Calculated properties

r²SCAN predicts that LiZnIn2P3 (space group I-4m2) has a phonon-screened binding energy Eb of the lowest-energy exciton of 0.0051 eV, a lowest-exciton radius r_exc including lattice polarization of 100.6 Å, a relative weakening of the lowest-lying exciton's binding by ionic polarisation of 49 % and a ħω_ph at 90% of cumulative ionic screening of 51 meV.